Calculated properties

Task: estimate the transition-state theory on rev-vdW-DF2//r²SCAN+rVV10 result for bis(tert-butylimido)bis(dimethylamido)molybdenum adsorbed on a full inhibitor layer of trimethoxy(propyl)silane (bound by Si(nPr)(OMe)3 → SiC5H13O2* + CH2O* + ½ H2; 2.0 per nm²), less one molecule per cell, on bare molybdenum(110) (1.54 nm² of surface per supercell) (remark: not checked against measurements; it binds more strongly between the inhibitors; rates may be too high at low temperature; with estimated vibrations).
Answer: Arrhenius activation energy of molecular desorption at 250 °C 0.94 eV, 150 °C rate constant for desorption as the intact molecule, as log10(k/s⁻¹) 8.5, 250 °C rate constant for desorption as the intact molecule, as log10(k/s⁻¹) 10.7 and 350 °C rate constant for desorption as the intact molecule, as log10(k/s⁻¹) 12.1

Task: estimate the DD-RSH-CAM result for interstitial Ag in wurtzite ZnO in P63mc (remark: a lower state may be missing; this method missed its lab check on levels).
Answer: zero-phonon line energy E_ZPL for capture of an electron by the defect with charge +2 3.30 eV, structural relaxation energy after a defect of charge +2 captures an electron 0.86 eV, average phonon energy for electron capture in charge state +2 46 meV, lower-bound estimate of the Huang–Rhys parameter S for electron trapping in charge state +2 18.7, classical barrier height E_b for radiationless electron capture at defect charge +2 1.71 eV and peak emission energy E_em for electron capture at charge +2 (if radiative) 2.43 eV

Task: estimate the HSE06 result for the H interstitial complexed with a C substitutional on B (H_i–C_B) in boron nitride in F-43m (ground-state configuration in each charge state) (remark: not checked against measurements).
Answer: formation energy relative to the unstrained crystal at -1.5% hydrostatic volume strain, charge -2, Fermi energy at the valence band edge 406 meV, formation energy relative to the unstrained crystal at +1.5% hydrostatic volume strain, charge -2, Fermi energy at the valence band edge -403 meV, ΔE_f at -2% biaxial strain in the (001) plane, lowest-energy defect orientation, q = -2, E_F = E_VBM 146 meV, ΔE_f at +2% biaxial strain in the (001) plane, lowest-energy defect orientation, q = -2, E_F = E_VBM -1446 meV, ΔE_form (-1% strain, uniaxial stress ∥ [110], q = -2, E_F at VBM, most stable orientation) -132 meV and ΔE_form (+1% strain, uniaxial stress ∥ [110], q = -2, E_F at VBM, most stable orientation) -431 meV

Q: What does B3LYP-D4/C-PCM with no outer waters give for [CoCl3(OH)]²⁻ in aqueous solution (tetrahedral, quartet)?
A: The O–H bond length for the most positively charged H is 0.969 Å, the zero-point energy (ZPE) is 38.4 kJ mol⁻¹ and the coordination number of Co is 4.

Task: estimate the HSE06 result for B on Si's site next to In on Si's site in diamond cubic Si in Fd-3m (net spin 0 μB at charge 0 and 1 μB at charge -1) (remark: the spin is unsure; such values missed their lab check).
Answer: relaxation energy in charge state 0, from the equilibrium geometry of charge state -1 0.11 eV, S (q = 0, from the q = -1 geometry) 7.3, 1D effective phonon energy ħΩ, charge 0, 0/-1 CCD 15 meV, relaxation energy in charge state -1, from the equilibrium geometry of charge state 0 0.17 eV, S (q = -1, from the q = 0 geometry) 8.1 and 1D effective phonon energy ħΩ, charge -1, 0/-1 CCD 21 meV

Task: estimate the DD-PBE0 result for O-site vacancy in amorphous quaternary In–Ga–Zn–O, In:Ga:Zn = 10:1:1 (remark: a learned potential made the glass; may be too deep; leaves out levels buried in the valence band; some of its traps are shallow in r2SCAN, and may ionise in a larger cell).
Answer: σ_sites of the occupied KS defect level, charge 0 0.46 eV

Task: estimate the ωB97M-V//ωB97X-D3(BJ) result for the gas-phase ligand exchange AlF3 + SiH3N(CH3)2 → Al(N(CH3)2)F2 + SiH3F (remark: not checked against measurements).
Answer: ΔH_rxn at 298 K -0.3 kJ mol⁻¹, Gibbs free energy of reaction at 100 °C and 1 bar 2.7 kJ mol⁻¹, Gibbs free energy of reaction at 200 °C and 1 bar 3.7 kJ mol⁻¹, Gibbs free energy of reaction at 300 °C and 1 bar 4.9 kJ mol⁻¹ and Gibbs free energy of reaction at 400 °C and 1 bar 6.0 kJ mol⁻¹

Task: estimate the optB88-vdW//r²SCAN+rVV10 result for (cyclopentadienyl)tris(dimethylamido)hafnium adsorbed on a full inhibitor layer of HCOOH (bound by HCOOH → CHO2* + ½ H2; 7.6 per nm²) on bare ruthenium(0001) (1.57 nm² of surface per supercell) (remark: not checked against measurements).
Answer: adsorption energy of the intact molecule, negative when bound -1.22 eV